Calculated properties

crystal, space group, system, method, remark, result
F/c-TaN(100) (cubic phase) with 2.6 F atoms nm⁻² adsorbed on the originally clean surface, -, "removal of one surface atom as TaF(g), surface unit cell of 0.77 nm²", r2SCAN+rVV10, not checked against measurements; an upper bound; r2SCAN+rVV10's magnetism here may be an artefact; the starting surface has a lower form, "lowest removal energy found among the sites, with any ligands supplied by the surface 8.45 eV"
amorphous InGaO_x (In/Ga = 1/2), -, "Ga atom (bonded to 5 O; 3.36 Å from the defect) (the lower in shift of 2 such) at an O vacancy holding one H (charge -1; as H on metal; the missing O was bonded to 2 In and 2 Ga; nearest metals In at 1.8 Å, Ga at 2.0 Å, In at 2.1 Å, Ga at 2.5 Å and Ga at 3.7 Å)", DFT (r2SCAN), "not checked against measurements; a learned potential made the glass; metals trap two of the electrons, and in HSE06 such forms are almost never as stable as charge +1; without the cell's charged background, about 0.2 eV higher per unit of positive charge; with the core hole its sign may differ", "Ga 1s binding energy shift without final-state effects, relative to the Ga average in the defect-free film -0.34 eV; defect-induced initial-state shift in the Ga 1s binding energy of the same atom -0.01 eV"
MoOCl₄* → MoCl₄* + O* on the Si-terminated tetragonal MoSi₂(112) surface with 6.5 CH₃/nm² preadsorbed, -, 1.24 nm² surface supercell, RPBE//rev-vdW-DF2, "the layer has a lower arrangement that the search missed; the saddle has no imaginary mode on a rigid slab; the surface itself rearranges; the layer rearranges into a higher form than its reference, and a lower one may exist; may include a further rebuilding of the surface; any barrier to entering the layer is left out", transition-state energy relative to the gas-phase reactant 2.51 eV
ZrHfO₄, #7, "N dopant on an O site, O site, 2 Hf + 1 Zr neighbours at a mean 2.11 Å, net moment 1 μB at charge +2 and 0 μB at charge +1, metastable form at charge +1", DD-r2SCAN, the host also self-traps holes; such values missed their lab check, "photon energy of vertical emission on hole capture at charge +1, if radiative 1.27 eV; vertical hole photoionization energy of the defect in charge state +2 3.82 eV"
2H-MoTe2 (P63/mmc) with Sb on 1% of the Te sites (2.6×10²⁰ cm⁻³), -, "bulk layered crystal, periodic array of neutral dopants, at the undoped r2SCAN+rVV10 lattice, no spin-orbit coupling", r2SCAN on r2SCAN+rVV10 geometries, the same calculation in HSE06 missed its lab check; the sampled k-points may miss some valleys, optical mass m_opt with the acceptors replaced by host atoms and jellium at the same hole count 1.31 m0; unscreened plasma energy Ep of the host crystal with the same hole density compensated by jellium instead of dopant ions 0.523 eV
gaseous SiMe2Cl2, -, name: dichlorodimethylsilane, G0W0@ωB97X-D3(BJ)//ωB97X-D3(BJ), -, "vertical ionization energy from occupied level 1 (counted from the HOMO, degenerate levels as one) 11.2 eV; vertical ionization energy from occupied level 2 (counted from the HOMO, degenerate levels as one) 11.6 eV; vertical ionization energy from occupied level 3 (counted from the HOMO, degenerate levels as one) 12.0 eV; vertical ionization energy from occupied level 4 (counted from the HOMO, degenerate levels as one) 13.0 eV; vertical ionization energy from occupied level 5 (counted from the HOMO, degenerate levels as one) 13.5 eV; vertical ionization energy from occupied level 6 (counted from the HOMO, degenerate levels as one) 14.7 eV"
"Sc-W co-doped m-Hf₀.₅Zr₀.₅O₂ (P21/c), 12.5 cat% Sc and 6.25 cat% W", -, "zero pressure, one Hf₁₃Zr₁₃Sc₄W₂O₆₄ SQS", r2SCAN+rVV10, -, average effective coordination number of Sc 6.6; average bond length of Sc 2.148 Å; average effective coordination number of Hf 6.7; average bond length of Hf 2.124 Å; average effective coordination number of Zr 6.6; average bond length of Zr 2.134 Å
added Rh atom in a-Zn₂SiO₄, -, "q = 0, mean over supercells", DFT (r2SCAN), a learned potential made the glass, "Bader atomic charge of Rh at the TS of the hop 0.17 e; total spin magnetic moment at the top of the migration barrier 1 μ_B; d_min(Rh–X), X = any atom, migration saddle point 2.08 Å; E_strain of the glass (transition state of migration) 2.03 eV"
Rh, #225, "solute element Ag at the (111)-oriented free surface, Ag adatom in a terrace hcp hollow of the unreconstructed stepped (332) surface, 12.3 Å terraces separated by close-packed B steps with triangular microfacets, one adatom per 8.0 Å of step", DFT (PBEsol), not checked against measurements; on a coarse k-mesh, energy relative to the most stable adatom site on the terrace 0.03 eV
hexagonal GaN, -, "Pt dopant on a Ga site, charge +2, spin 1/2, about Cs symmetry, nucleus: Ga with 4 N at 1.92 to 2.01 Å, 3.21 Å from the atom with the most spin, mean of 4 alike", PBEsol on HSE06 geometries, -, ⁶⁹Ga quadrupole coupling constant 24.4 MHz; Voronoi atomic spin population ρ 0.000 electrons
Ti_1 on monolayer WSe₂, -, -, DFT (PBEsol), the same calculation in r2SCAN+rVV10 missed its lab check on barriers; a closer site of lower spin may have been missed, lowest hopping diffusion barrier 0.558 eV
wurtzite AlN, P63mc, "Be on Al's site next to Sc on Al's site, charge +1, C1 symmetry, atom: the defect's Be, with 3 N as neighbours", DFT (r2SCAN), a nearby empty level may soften the modes too much, "largest principal self-force constant with all other atoms frozen 12.2 eV/Å²; on-site IFC (intermediate axis, other atoms fixed) 11.1 eV/Å²; minimum principal value of the onsite force-constant tensor Φii (all other atoms clamped) 5.39 eV/Å²"
otherwise H-terminated diamond (111) surface, -, "reaction H(g) + F* → HF(g) (abstraction by a radical) at a surface C atom, with an H-terminated C neighbour, 0.88 nm² supercell", r2SCAN+rVV10, -, d(H–F) at the TS (bond formed) 1.31 Å; TS bond length of the C–F bond that is cleaved 1.72 Å; lower bound on the magnitude of the imaginary frequency at the transition state 1127 cm-1
Bi₃SbTe₆, #166, "interstitial F, ordered structure, atoms exchanged with the bulk elements", r2SCAN+rVV10 with HSE06 band edges, a lower state may be missing; not checked against measurements, "energy of defect formation with the Fermi level at the gap centre -2.44 eV; energetically most favorable charge state, Fermi level halfway between VBM and CBM -1 e"
amorphous In-Ga-Zn oxide (In:Ga:Zn = 4:1:1), -, "20 O atoms (those within 4 Å of the defect) at an O vacancy with one H 3.5 Å away (charge -1; as H on metal; the missing O was bonded to 2 In and 1 Ga; the metals nearest to the vacant site are In at 1.7 Å, In at 1.8 Å, In at 2.1 Å, In at 3.0 Å and In at 3.6 Å)", DFT (r2SCAN), "not checked against measurements; a learned potential made the glass; it may ionize in a larger cell; metals trap two of the electrons, and in HSE06 such forms are almost never as stable as charge +1; without the cell's charged background, about 0.2 eV higher per unit of positive charge", average initial-state O 1s core-level binding energy shift relative to the same atoms in the defect-free structure -0.05 eV
Ni, #225, pure shear stress on the (111) plane in the [-1-12] direction, DFT (r2SCAN), not checked against measurements; in PBEsol an instability sets in before the peak, engineering shear strain at peak shear stress 28 %